[HSE06+D3(BJ)] GaClBr2 (P1): calculated minimum vertical band gap = 3.935 eV
[LMBJ] BaMg2AsSb (P3m1): calculated minimum vertical band gap = 1.662 eV
[DFT (LDA)] HfZrPtSe6 (Cm): calculated minimum vertical band gap = 0.594 eV
[hybrid DFT (HSE06)] InSnF5 (Immm), (001)-plane biaxial strain: -0.75%: calculated minimum vertical band gap = 3.926 eV
[hybrid DFT (HSE06)] HfSH2 (R3m), lattice fixed to that of HfSeH2: calculated minimum vertical band gap = 1.334 eV
[DFT (r2SCAN)] KY2F7 (Cmmm), lattice fixed to that of KSc2F7: calculated minimum vertical band gap = 7.064 eV
[HSE12s] WSiO4 (I41md), on the lattice of RuWO4 (remark: doubtful): calculated minimum vertical band gap = 1.153 eV
[GW (G₀W₀@HSE06)] GaPbIO6 (P312), ε_biax = +1% in the (0001) plane, all other strains zero: calculated minimum vertical band gap = 4.729 eV
[RS-DDH] Ca3BBiO3 (P63/mmc): calculated minimum vertical band gap = 2.896 eV
[DD-RSH-CAM] In3AlS6 (Cm): calculated minimum vertical band gap = 2.469 eV
[optB88-vdW] BaCF (C2/m), +2.4% biaxial strain in the (001) plane, other dimensions held: calculated minimum vertical band gap = 3.537 eV
[GAM] InSe (R-3m): calculated minimum vertical band gap = 0.514 eV [measured: InSe (hexagonal layered): smallest direct gap = 1.4 eV]